Simulation summary

According to MACE-MPA-0 (machine-learned potential), V_Sr^{×} (8-fold site) in hexagonal Mg3 Sr4 (P6/mmm) (42-atom cell, Mg-rich) has a formation energy of 0.79 eV.
At the LDA level, Sn_Al in H-phase Ti2AlC (25% Sn) shows a DOS within ~0.4 eV of E_F of 0.408 states/eV per atom.
At the LDA level, a sheet of WSnS4 (Pmmn) (4 layers) shows a work function φ of 6.06 eV.
At the HSE06 level, a (100) slab of tetragonal Ag3 Te1 (I4/mmm) (4.3 Å film) shows an EA of 3.61 eV.